Calculated properties

Q: What does PET-OMat-S (machine-learned potential) give for ordered W0.75Mo0.25Si2 (space group P2/m) (ε = +2.4% along [001], all other strain components zero)?
A: The energy relative to the unstrained cell is 9.831 meV/atom and the uniaxial stress, positive in tension is 9.394 GPa.

Task: estimate the PBE result for AsIn4PSb2 (space group R3m) (-1.5% biaxial strain parallel to (0001), zero out-of-plane strain).
Answer: energy relative to the unstrained cell 4.879 meV/atom and mean in-plane stress, positive in tension -1.670 GPa

Q: What does PBEsol give for SiO2 (space group Pna21) (+3.6% uniaxial strain along [010])?
A: The energy relative to the unstrained cell is 2.164 meV/atom and the uniaxial stress, positive in tension is 1.657 GPa.

Q: What does MEAM (force field) give for MoPt2-type Ni2V (ε = +2% along [100], all other strain components zero) (remark: doubtful: it relaxed to a cell whose proportions differ from the given one's by over 8%)?
A: The energy relative to the unstrained cell is 4.261 meV/atom and the uniaxial stress, positive in tension is 5.497 GPa.

Task: estimate the PET-OMat-S (machine-learned potential) result for ordered NiP0.5As0.5 (space group Amm2) (+3% uniaxial deformation along [010]).
Answer: energy relative to the unstrained cell 4.839 meV/atom and uniaxial stress, positive in tension 3.952 GPa

Q: What does PET-OMAD-S (machine-learned potential) give for AgCuO2 (space group C2/m) ((001)-plane biaxial strain: -3%)?
A: The energy relative to the unstrained cell is 9.096 meV/atom and the mean in-plane stress, positive in tension is -3.842 GPa.

Task: estimate the PET-OMat-S+D3(BJ) (machine-learned potential) result for AlAs2Ga2Sb (space group P3m1) (-2% uniaxial deformation along [11-20]).
Answer: energy relative to the unstrained cell 2.928 meV/atom and uniaxial stress, positive in tension -1.855 GPa

Q: What does MACE-MPA-0 (machine-learned potential) give for A-La2O3 (ε = +3% along [11-20], all other strain components zero)?
A: The energy relative to the unstrained cell is 7.936 meV/atom and the uniaxial stress, positive in tension is 4.968 GPa.

Task: estimate the PBE result for ordered Ge0.875Si0.125 (space group P3m1) ((0001)-plane biaxial strain: +0.5%).
Answer: energy relative to the unstrained cell 0.629 meV/atom and mean in-plane stress, positive in tension 0.800 GPa

Task: estimate the PET-OMat-S (machine-learned potential) result for cubic O3SrTi (-1.2% uniaxial deformation along [111]).
Answer: energy relative to the unstrained cell 1.456 meV/atom and uniaxial stress, positive in tension -3.231 GPa

Q: What does PBEsol give for In5P4Sb (space group R3m) (+2% biaxial strain in the (11-20) plane, other dimensions held)?
A: The energy relative to the unstrained cell is 8.706 meV/atom and the mean in-plane stress, positive in tension is 2.537 GPa.

Q: What does MACE-MPA-0 (machine-learned potential) give for Co2NiSi6 (space group P-3m1) ((11-20)-plane biaxial strain: +2.4%)?
A: The energy relative to the unstrained cell is 13.46 meV/atom and the mean in-plane stress, positive in tension is 6.408 GPa.